Task: estimate the r2SCAN+rVV10 with HSE06 band edges result for the hexagonal Nb$_4$AlC$_3$(0001)/monoclinic Ba$_3$P$_{14}$(011) interface (remark: this method failed a lab check: a barrier's change between two metals on one substrate).
Answer: electron barrier 1.03 eV and hole barrier 1.41 eV

Task: estimate the r2SCAN+rVV10 with HSE06 band edges result for Cu(111) on CaMoO4(001) (scheelite structure).
Answer: electron barrier 0.62 eV

Q: What does r2SCAN+rVV10 with HSE06 band edges give for the hexagonal TaB$_2$(0001)/orthorhombic LaGaO$_3$(110) interface (remark: this method failed a lab check: a barrier's change between two metals on one substrate)?
A: The electron barrier is 1.93 eV and the hole barrier is 3.58 eV.

Q: What does r2SCAN with HSE06 band edges give for a film of RuZn$_3$ on 3C-SiC(001) (remark: this method failed its lab check)?
A: The electron barrier is 0.33 eV and the hole barrier is 1.89 eV.

Task: estimate the r2SCAN with HSE06 band edges result for a film of YPt$_3$ on 4H-SiC(0001) (remark: this method failed its lab check).
Answer: electron barrier 1.63 eV and hole barrier 1.51 eV

Q: What does r2SCAN give for NiSi(212)/Si(001) contact with P dopant atoms on interfacial Si sites (1.69 × 10¹⁴ atoms per square centimeter) (remark: a nearly equal site gives another shift; an idealized interface; this method failed its lab check)?
A: The electron barrier is 0.43 eV and the hole barrier is 0.35 eV.

Q: What does r2SCAN+rVV10 with HSE06 band edges give for I4/mcm Ir3Si(001) on Fm-3m CaF2(110) (remark: this method failed a lab check: a barrier's change between two metals on one substrate)?
A: The electron barrier is 4.56 eV and the hole barrier is 4.93 eV.

Q: What does r2SCAN give for interfacial P occupying the As site at the Pd(001)/GaAs(001) contact (1.56 × 10¹⁴ atoms per square centimeter) (remark: an idealized interface; this method failed its lab check on Si and Ge)?
A: The electron barrier is 0.55 eV and the hole barrier is 0.41 eV.

Task: estimate the r2SCAN+rVV10 with HSE06 band edges result for the tetragonal Fe$_2$B(101)/trigonal CaCd$_2$P$_2$(10$\bar{1}$1) interface (remark: this method failed a lab check: a barrier's change between two metals on one substrate).
Answer: electron barrier 0.86 eV and hole barrier 0.76 eV

Task: estimate the r2SCAN with HSE06 band edges result for a film of TiGe$_2$ on In$_2$AsP(110) (remark: this method failed a lab check: a barrier's change between two contacts on one III–V crystal; this method failed a lab check: a barrier's change between two nitrides or other such compounds on Si or Ge).
Answer: electron barrier -0.14 eV and hole barrier 0.89 eV

Q: What does r2SCAN+rVV10 with HSE06 band edges give for Cu(111) bonded to trigonal boria-type B$_2$O$_3$(01$\bar{1}$1)?
A: The electron barrier is 3.01 eV.

Task: estimate the r2SCAN+rVV10 with HSE06 band edges result for the Sb(0001)–1L SnSe interface (remark: this method failed a lab check: a barrier's change between two contacts, against spectra).
Answer: electron barrier 0.823 eV and hole barrier 0.722 eV

Q: What does r2SCAN with HSE06 band edges give for a film of HfRh$_3$ on diamond(001) (remark: this method failed its lab check)?
A: The electron barrier is 4.49 eV and the hole barrier is 0.81 eV.

Q: What does r2SCAN with HSE06 band edges give for ZrCu5 on 4H-SiC(0001) (remark: this method failed its lab check)?
A: The electron barrier is 1.68 eV and the hole barrier is 1.46 eV.

Q: What does r2SCAN with HSE06 band edges give for a film of Tb on InAlP$_2$(110) (remark: this method failed a lab check: a barrier's change between two contacts on one III–V crystal; this method failed a lab check: a barrier's change between two nitrides or other such compounds on Si or Ge; 4f levels left out)?
A: The electron barrier is 0.91 eV and the hole barrier is 1.33 eV.

Q: What does r2SCAN+rVV10 with HSE06 band edges give for the tetragonal Ta$_2$Si(211)/cubic InSb(110) interface (remark: this method failed a lab check: a barrier's change between two metals on one substrate)?
A: The electron barrier is -0.27 eV and the hole barrier is 0.36 eV.

Task: estimate the r2SCAN+rVV10 with HSE06 band edges result for P42/mnm MoO2(100) on P63mc AlN(11-20) (remark: this method failed a lab check: a barrier's change between two metals on one substrate).
Answer: electron barrier 3.41 eV and hole barrier 2.23 eV

Task: estimate the r2SCAN with HSE06 band edges result for Sc3In on Ga2AsP(110) (remark: this method failed its lab check).
Answer: electron barrier 0.84 eV and hole barrier 0.97 eV

Task: estimate the r2SCAN with HSE06 band edges result for a film of ZrRh$_3$ on GaN(000$\bar{1}$) (remark: this method failed its lab check).
Answer: electron barrier 1.59 eV and hole barrier 1.56 eV

Task: estimate the r2SCAN with HSE06 band edges result for a film of La$_5$Si$_3$ on Ge(001).
Answer: electron barrier 0.42 eV and hole barrier 0.24 eV

Q: What does r2SCAN+rVV10 with HSE06 band edges give for Co(0001) bonded to scheelite-type SrMoO$_4$(112)?
A: The electron barrier is 1.06 eV.

Task: estimate the r2SCAN+rVV10 with HSE06 band edges result for the orthorhombic PtGe(001)/cubic Ge(100) interface (remark: this method failed a lab check: a barrier's change between two metals on one substrate).
Answer: electron barrier 0.72 eV and hole barrier -0.05 eV

Q: What does r2SCAN with HSE06 band edges give for Ni3Sn4 on 3C-SiC(110) (remark: this method failed its lab check)?
A: The electron barrier is 0.75 eV and the hole barrier is 1.47 eV.

Task: estimate the r2SCAN with HSE06 band edges result for a film of GdSi on AlP(001) (remark: this method failed a lab check: a barrier's change between two contacts on one III–V crystal; this method failed a lab check: a barrier's change between two nitrides or other such compounds on Si or Ge; 4f levels left out).
Answer: electron barrier 0.25 eV and hole barrier 2.01 eV

Task: estimate the r2SCAN with HSE06 band edges result for a film of RhTe$_2$ on AlN(0001) (remark: this method failed its lab check).
Answer: electron barrier 1.88 eV and hole barrier 3.73 eV

Task: estimate the r2SCAN with hybrid band edges result for amorphous Ti$_{0.7}$Si$_{0.3}$O$_{1.22}$N$_{0.52}$ in contact with Ge (remark: a learned potential made the glass; this method failed its lab check).
Answer: electron barrier 1.209 eV and hole barrier 2.083 eV

Q: What does r2SCAN+rVV10 with HSE06 band edges give for the cubic TiIr$_3$(100)/tetragonal SrZnF$_4$(001) interface (remark: this method failed a lab check: a barrier's change between two metals on one substrate)?
A: The electron barrier is 3.00 eV and the hole barrier is 4.66 eV.

Task: estimate the r2SCAN+rVV10 with HSE06 band edges result for the tetragonal WSi$_2$(101)/rhombohedral MoS$_2$(0001) interface (remark: this method failed a lab check: a barrier's change between two metals on one substrate).
Answer: electron barrier 0.87 eV and hole barrier 0.55 eV

Task: estimate the r2SCAN+rVV10 with HSE06 band edges result for the As(0001)–1L InSe interface (remark: this method failed a lab check: a barrier's change between two contacts, against spectra).
Answer: electron barrier 0.562 eV and hole barrier 1.85 eV

Q: What does r2SCAN+rVV10 with HSE06 band edges give for the cubic Na(110)/orthorhombic BaSi$_2$O$_5$(100) interface (remark: this method failed a lab check: a barrier's change between two metals on one substrate)?
A: The electron barrier is 1.28 eV and the hole barrier is 5.40 eV.

Task: estimate the r2SCAN with HSE06 band edges result for ScIn3 on O-terminated diamond(110) (remark: this method failed its lab check).
Answer: electron barrier 4.38 eV and hole barrier 0.92 eV

Q: What does r2SCAN+rVV10 with HSE06 band edges give for the Ti$_2$CCl$_2$–1L ZrS$_2$ interface (remark: this method failed a lab check: a barrier's change between two contacts, against spectra)?
A: The electron barrier is 0.254 eV and the hole barrier is 1.732 eV.